1. ZrNiAuAl (space group P-3m1, No. 164): PBEsol+DMFT computed band gap Eg 0.00 eV
2. ordered Ga0.5Al0.5Se0.5S0.5, 2D sheet: HISS computed lowest direct band-gap energy E_dir 3.901 eV
3. NaLiPbGeBr3Cl3 (space group R3), 1 + 1 superlattice: PBEsol+D3 computed band gap Eg 3.25 eV
4. Au4TiCu (space group Amm2), 1 + 1 superlattice: PBEsol+DMFT largest long-lived d-shell local moment in the paramagnetic state 0.628 μB, maximum short-time (τ = 0) d-shell moment 1.734 μB, quasiparticle mass renormalisation 1.503
5. GeSc2S2Te2 (space group Imm2, No. 44): PET-MAD-S 1.6 (machine-learned potential) E_form -1.20 eV per atom
6. ordered Ga0.5In0.5O (space group R-3m, No. 166): r²SCAN cell volume per atom 14.2 Å^3/atom
7. InB2 (space group P6/mmm, No. 191): PBEsol cell volume per atom 11.5 Å^3/atom
8. FeCoPt6 (space group Fm-3m), 1 + 1 superlattice: PBEsol GH 99.64 GPa, VRH Young's modulus 265.0 GPa, Poisson's ratio νH in the Hill approximation 0.330, isotropic aggregate VP 4.567 km/s, polycrystalline transverse sound velocity 2.302 km/s, Debye temperature ΘD from the average sound velocity 317.4 K